DFT results

## InGaAl2Sb4 (C2/m, monoclinic)
WC results
remark: doubtful: it includes the strain energy of another functional's geometry
heat of formation: 0.01 eV per atom